Computed values

orthorhombic Ga2SiO5 (No. 62) / r²SCAN / lattice parameter a: 7.885 Å / cell parameter along the b axis: 5.943 Å / unit-cell parameter c: 7.717 Å / density: 4.547 g/cc / mean NN distance: 1.707 Å / d_min(Si–first shell): 1.583 Å
monoclinic CdAg2SiSe3Te (No. 8), under 0.5 GPa / r²SCAN / V/N: 27 Å³/atom